Compound; Theory; Calculated width of the largest electronic gap close to EF [eV]; Calculated HOMO-LUMO gap [eV]; experiment
Si; B1WC; 1.245; 1.245; band gap = 1.1 eV (crystalline)